Simulation summary

A scandium-for-zirconium substitution (18-fold site) in Co12 P7 Zr2 (P-6) (1 in every 4 substituted) was studied in r²SCAN+rVV10 (remark: doubtful: it includes the strain energy of another functional's geometry), where its substitution energy E_sub equals -0.07 eV.
A sulfur-for-oxygen substitution (site 2 of 3) in O11 Sr1 Ta4 (P6322) (1 in every 22 substituted) was studied in SevenNet-l3i5 (machine-learned potential), where its substitution energy E_sub equals 4.43 eV.
Within r2SCAN meta-GGA, O substituting for F (site 3 of 3) in Ge2ZrF8 (C2/m) (1 in 32) (remark: doubtful: it includes the strain energy of another functional's geometry) is found to have a substitution energy E_sub of 1.88 eV.
A bismuth-for-tellurium substitution in S3 Se2 Sn3 Te1 (P1) (1 in every 4 substituted) was studied in HSE06+D3(BJ), where its substitution energy E_sub equals 1.05 eV.
A chromium-for-iron substitution in Cu3 Fe1 Se4 (P-43m) (1 in every 4 substituted) was studied in PET-OMat-S (machine-learned potential), where its substitution energy E_sub equals -1.04 eV.
Within HSE06 hybrid DFT, Na substituting for Ta in C15 TaV2 (Fd-3m) (1 in 8) (remark: doubtful: it includes the strain energy of another functional's geometry) is found to have a substitution energy E_sub of 4.99 eV.
Within HSE06 hybrid DFT, Zn substituting for Sn in WNi9Sn2 (P4/mmm) (1 in 8) is found to have a substitution energy E_sub of -0.12 eV.
Within r²SCAN+D3(BJ)-ATM, a ruthenium-for-copper substitution in stannite-type Cu2ZnGeS4 (1 in every 8 substituted) is found to have a substitution energy E_sub of 2.04 eV.
A germanium-for-silicon substitution (site 1 of 3) in Ga1 Si3 Sr4 (Pmm2) (1 in every 12 substituted) was studied in HSE06 hybrid DFT (remark: doubtful: it includes the strain energy of another functional's geometry), where its substitution energy E_sub equals -0.33 eV.
Within MACE-MPA-0 (machine-learned potential), a selenium-for-phosphorus substitution in P1 Te1 U1 (I4/mmm) (1 in every 10 substituted) is found to have a substitution energy E_sub of -0.19 eV.
An indium-for-nickel substitution in Co2 Ni1 S4 (I41/amd) (1 in every 4 substituted) was studied in DFT (PBEsol), where its substitution energy E_sub equals 0.95 eV.
A sulfur-for-selenium substitution in Se1 Ti3 (P1) (1 in every 8 substituted) was studied in r²SCAN+D3(BJ)-ATM, where its substitution energy E_sub equals -0.86 eV.
Within HSE06 hybrid DFT, a magnesium-for-molybdenum substitution in B1 Mo1 (C2/c) (1 in every 14 substituted) is found to have a substitution energy E_sub of 1.18 eV.
A selenium-for-antimony substitution (next to 4 Ga) in As2 Ga4 In1 Sb3 (Cm) (1 in every 9 substituted) was studied in SOGGA (remark: doubtful: it includes the strain energy of another functional's geometry), where its substitution energy E_sub equals -0.15 eV.
Within LAK, a tungsten-for-tantalum substitution (site 2 of 2) in Ba1 K2 O9 Ta3 (P-3m1) (1 in every 6 substituted) (remark: doubtful: it includes the strain energy of another functional's geometry) is found to have a substitution energy E_sub of 3.28 eV.
Within HSE06+D3(BJ), an antimony-for-indium substitution in Bi2Te3-type In2Te3 (R-3m) (1 in every 14 substituted) is found to have a substitution energy E_sub of 0.31 eV.
Within DFT (PBEsol), a lead-for-magnesium substitution in Au2 Mg1 Sc3 (Pmc21) (1 in every 4 substituted) is found to have a substitution energy E_sub of 0.09 eV.
A nickel-for-phosphorus substitution (site 3 of 4) in beta-ZnP2 (P21/c) (1 in every 16 substituted) was studied in DFT (PBEsol), where its substitution energy E_sub equals 2.16 eV.
Y substituting for Zr (site 2 of 2) in D024 ZrPt3 (P63/mmc) (1 in 8) was studied in PET-OMat-S (machine-learned potential), where its substitution energy E_sub equals -0.01 eV.
An indium-for-zinc substitution in P2 Sr1 Zn2 (P-3m1) (1 in every 12 substituted) was studied in PET-OMat-S (machine-learned potential), where its substitution energy E_sub equals 0.96 eV.
Within HSE06 hybrid DFT, a barium-for-potassium substitution (8-fold site) in As3 K2 (Fmmm) (1 in every 12 substituted) is found to have a substitution energy E_sub of -0.59 eV.
A bromine-for-sulfur substitution in Au1 La1 S1 Te1 (Pbcm) (1 in every 8 substituted) was studied in HSE06 hybrid DFT (remark: doubtful: it includes the strain energy of another functional's geometry), where its substitution energy E_sub equals 0.90 eV.
Within r²SCAN+SOC, Sn substituting for Si in Y4SiPTe2 (P2/m) (1 in 4) (remark: doubtful: it includes the strain energy of another functional's geometry) is found to have a substitution energy E_sub of 0.43 eV.
Within rVV10, Ag substituting for Ge (site 4 of 4) in Ge4SSe3 (P21) (1 in 16) (remark: doubtful: this method may have relaxed the cell to another structure than the given one) is found to have a substitution energy E_sub of 1.06 eV.